strontium chromium tantalum oxide Sr₂CrTaO₆ [Fm-3m] | r2SCAN+U | E(VB) − E(VB−1) in the spin channel of the valence-band maximum 0.30 eV
SrBiCr2O6 [P1] | r2SCAN+U | E(VB) − E(VB−1) in the spin channel of the valence-band maximum 0.05 eV
Sr₂N₂S [C2/c] | r2SCAN | E(VB) − E(VB−1) in the spin channel of the valence-band maximum 0.16 eV
lithium rhenium fluoride Li₂ReF₆ [P4₂/mnm] | r2SCAN | E(VB) − E(VB−1) in the spin channel of the valence-band maximum 0.08 eV
chromium tantalum fluoride CrTaF₆ [Fm-3m] | r2SCAN+U | E(VB) − E(VB−1) in the spin channel of the valence-band maximum 0.00 eV
K3Cu2PdF9 [P4/mmm] | r2SCAN | E(VB) − E(VB−1) in the spin channel of the valence-band maximum 0.00 eV
titanium vanadium selenide TiV₂Se₄ [Fdd2] | r2SCAN | E(VB) − E(VB−1) in the spin channel of the valence-band maximum 0.01 eV
Tl4Ce3ScS8 [R-3m] | r2SCAN+rVV10 | E(VB) − E(VB−1) in the spin channel of the valence-band maximum 0.00 eV | ΔE to VB top of opposite spin 1.01 eV
strontium yttrium cobalt oxide Sr₂YCoO₆ [I4/mmm] | r2SCAN+U | E(VB) − E(VB−1) in the spin channel of the valence-band maximum 0.05 eV
Mn8O10Cl3 [P1] | r2SCAN+U | E(VB) − E(VB−1) in the spin channel of the valence-band maximum 0.02 eV
BaTi8O16 [P-1] | r2SCAN+U | E(VB) − E(VB−1) in the spin channel of the valence-band maximum 0.04 eV
calcium yttrium bismuth oxide CaY₂BiO₆ [R3] | r2SCAN | E(VB) − E(VB−1) in the spin channel of the valence-band maximum 1.31 eV
potassium scandium uranium sulfide K₃Sc₂US₆ [C2/m] | r2SCAN | E(VB) − E(VB−1) in the spin channel of the valence-band maximum 0.00 eV
In₂NpSbO₈ [Cmmm] | r2SCAN | E(VB) − E(VB−1) in the spin channel of the valence-band maximum 0.47 eV
Cm(OH)₃ [P6₃/m] | r2SCAN | E(VB) − E(VB−1) in the spin channel of the valence-band maximum 0.00 eV
TlFe(SO₄)₂ [R-3] | r2SCAN+U | E(VB) − E(VB−1) in the spin channel of the valence-band maximum 0.01 eV